First-principles data

With HSE06 hybrid DFT, we obtain for C11H13NO4 [P-1, no. 2] a calculated smallest valence-to-conduction band separation at the same k-point of 4.03 eV and a calculated band gap including spin-orbit coupling of 3.89 eV.

With r2SCAN meta-GGA, we obtain for arsenic dioxide [C2/c, no. 15] a calculated smallest valence-to-conduction band separation at the same k-point of 2.69 eV.

With HSE06 hybrid DFT, we obtain for La2U2O7 (lanthanum uranium oxide) [Fd-3m, no. 227] a calculated smallest valence-to-conduction band separation at the same k-point of 0.93 eV.

Calculations on Tl2HgPdCl6 (thallium mercury palladium chloride) [C2/m, no. 12] with HSE06 hybrid DFT yield a calculated smallest valence-to-conduction band separation at the same k-point of 2.84 eV, a calculated band gap including spin-orbit coupling of 2.64 eV and a calculated smallest same-k valence-to-conduction gap with SOC of 2.81 eV.

Calculations on Cs2K2HgAs2 [R-3m] with HSE06 hybrid DFT yield a calculated smallest valence-to-conduction band separation at the same k-point of 1.49 eV, a calculated band gap including spin-orbit coupling of 1.30 eV and a calculated smallest same-k valence-to-conduction gap with SOC of 1.40 eV.

Calculations on TiBaGe2O7 [C2, no. 5] with HSE06 hybrid DFT yield a calculated smallest valence-to-conduction band separation at the same k-point of 4.65 eV and a calculated band gap including spin-orbit coupling of 4.54 eV.

Calculations on potassium fluorogermanate [P-3m1, no. 164] with HSE06 hybrid DFT yield a calculated smallest valence-to-conduction band separation at the same k-point of 8.76 eV and a calculated band gap including spin-orbit coupling of 8.74 eV.

With HSE06 hybrid DFT, we obtain for SnCdCu2Te2Se2 [Fmm2, no. 42] a calculated smallest valence-to-conduction band separation at the same k-point of 0.49 eV, a calculated band gap including spin-orbit coupling of 0.37 eV and a calculated smallest same-k valence-to-conduction gap with SOC of 0.37 eV.